wurtzite-structure Al₀.₇₅Sc₀.₂₅N with 12.5% anion-site occupancy by oxygen and 4.17% charge-compensating metal-site vacancies, fully relaxed, one Al₃₄Sc₁₂N₄₂O₆ SQS, lowest unconstrained polarization switching pathway found for 48 f.u.
functional: r²SCAN+rVV10
volume per cation site (TS): 22.58 Å³
c/a ratio at the saddle point: 1.527
calculated bandgap (at the transition state): 3.06 eV

Hf₀.₅Zr₀.₅O₂ in space group Pca2₁ (No. 29), (111) film, 0% biaxial strain, one Hf₁₆Zr₁₆O₆₄ SQS, lowest-barrier unconstrained switching path found, 32 f.u.
functional: r²SCAN+rVV10
volume per cation site (TS): 33.37 Å³
calculated bandgap (at the transition state): 4.60 eV

monoclinic (P21/c) ZrO2 with Sr on 3.12% of the cation sites and compensating vacancies on 1.56% of the O sites, clamped to the polar phase's (111) plane at +1% biaxial strain, in its own lowest orientation, one quasi-random Zr31SrO63 cell
functional: r²SCAN+rVV10
unit-cell volume per cation site: 33.76 Å³
mean of the two in-plane normal stresses (positive in tension): -4.4 GPa

antipolar orthorhombic (Pbca) ZrO2 with Ge on 12.5% of the cation sites, with the dopants filling adjacent cation planes in turn, normal to the polar phase's a axis, variable-cell relaxation to zero stress, Zr₂₈Ge₄O₆₄ supercell
functional: r²SCAN+rVV10
unit-cell volume per cation site: 33.22 Å³

wurtzite AlN alloyed with Ca and V at 16.7% and 8.33% of the cation sites, respectively, fully relaxed, one Al₃₆Ca₈V₄N₄₈ SQS, uniform switching through the layered hexagonal (P6_3/mmc) structure
functional: r²SCAN+rVV10
volume per cation site (TS): 21.56 Å³
c/a ratio at the saddle point: 1.259
calculated bandgap (at the transition state): 0.24 eV

HfO₂ in space group Pca2₁ (No. 29), (011) thin film, 0% epitaxial strain, lowest unconstrained path found for ferroelectric switching of 32 f.u.
functional: r²SCAN+rVV10
volume per cation site (TS): 33.59 Å³
calculated bandgap (at the transition state): 5.01 eV

AlN (wurtzite), Sc content 50% of cation sites, ε = -1% (biaxial), (0001) film, Al₂₄Sc₂₄N₄₈ SQS supercell, collective wurtzite-to-wurtzite inversion via the layered-hexagonal geometry
functional: r²SCAN+rVV10
volume per cation site (TS): 21.86 Å³
c/a ratio at the saddle point: 1.342
calculated bandgap (at the transition state): 1.27 eV

layered hexagonal AlN co-doped with 25 cat% Zn and 25 cat% Ti, held flat, zero stress, one Al₂₄Zn₁₂Ti₁₂N₄₈ special quasirandom structure (SQS)
functional: r²SCAN+rVV10
unit-cell volume per cation site: 21.04 Å³
axial ratio c/a: 1.268

GaN (wurtzite), In content 33.3% of cation sites, (0001) film, +2% biaxial strain, one Ga₃₂In₁₆N₄₈ SQS, lowest-barrier unconstrained switching path found, 48 f.u.
functional: r²SCAN+rVV10
volume per cation site (TS): 26.33 Å³
c/a ratio at the saddle point: 1.601
calculated bandgap (at the transition state): 1.05 eV

AlN (wurtzite), Sc content 41.7% of cation sites, zero stress, one Al₂₈Sc₂₀N₄₈ special quasirandom structure (SQS)
functional: r²SCAN+rVV10
unit-cell volume per cation site: 23.58 Å³
axial ratio c/a: 1.504
average internal parameter u: 0.4005

Al₀.₇₅Sc₀.₂₅N (wurtzite), La content 16.7% of cation sites, (0001) film, +2% biaxial strain, one Al₂₈Sc₁₂La₈N₄₈ SQS, lowest-barrier unconstrained switching path found, 48 f.u.
functional: r²SCAN+rVV10
volume per cation site (TS): 26.23 Å³
c/a ratio at the saddle point: 1.500
calculated bandgap (at the transition state): 2.52 eV

gadolinium-doped Hf₀.₅Zr₀.₅O₂ in the polar Pca2_1 phase, Gd on 6.25% of cation sites with compensating V_O on 1.56% of O sites, (111) epitaxial film, biaxial strain of +3%, alloy modelled by one Hf₁₅Zr₁₅Gd₂O₆₃ SQS, spatially uniform switching via a tetragonal structure
functional: r²SCAN+rVV10
remark: 4f levels left out
volume per cation site (TS): 34.73 Å³
calculated bandgap (at the transition state): 3.94 eV

Al₀.₆₇Sc₀.₃₃N (wurtzite), Ga content 8.33% of cation sites, fully relaxed, one Al₂₈Sc₁₆Ga₄N₄₈ SQS, lowest unconstrained polarization switching pathway found for 48 f.u.
functional: r²SCAN+rVV10
volume per cation site (TS): 23.41 Å³
c/a ratio at the saddle point: 1.517
calculated bandgap (at the transition state): 3.25 eV

Pca2_1 Hf₀.₅Zr₀.₅O₂:(La,Al) with 6.25% La and 6.25% Al on the cation sublattice and 3.12% charge-compensating V_O on the O sublattice, zero stress, one Hf₁₄Zr₁₄La₂Al₂O₆₂ special quasirandom structure (SQS)
functional: r²SCAN+rVV10
remark: the polar phase is strongly distorted
unit-cell volume per cation site: 33.94 Å³
average polar distortion amplitude per anion, measured from the fluorite positions: 0.178 Å

scandium-doped Hf₀.₅Zr₀.₅O₂ in the polar Pca2_1 phase, Sc on 6.25% of cation sites with compensating V_O on 1.56% of O sites, (001) epitaxial film, biaxial strain of +1%, alloy modelled by one Hf₁₅Zr₁₅Sc₂O₆₃ SQS, spatially uniform switching via a tetragonal structure
functional: r²SCAN+rVV10
volume per cation site (TS): 34.00 Å³
calculated bandgap (at the transition state): 4.34 eV

B3-type AlN with Dy at 33.3% cation-site occupancy, zero stress, one Al₃₂Dy₁₆N₄₈ special quasirandom structure (SQS)
functional: r²SCAN+rVV10
unit-cell volume per cation site: 25.15 Å³